Task: estimate the optB88-vdW result for Sc4HfRu (space group P4/mmm).
Answer: calculated energy band gap 0.0 eV